CCSD(T) (PySCF, basis: jun-cc-pV(T+d)Z) predicts that the oxidative addition of the H₃Si–SiH₃ bond to SiHCl has a barrier to insertion of 27.68 kJ mol⁻¹, a ΔrE of -181.28 kJ mol⁻¹ and a singlet–triplet gap of the inserting species of 141.52 kJ mol⁻¹. OrbMol (a learned potential, on PBE0 structures) gives the oxidative addition of the H₃Si–GeH₃ bond to CHCl a barrier to insertion of 0.66 kJ mol⁻¹, a ΔrE of -361.97 kJ mol⁻¹ and a singlet–triplet gap of the inserting species of 23.38 kJ mol⁻¹.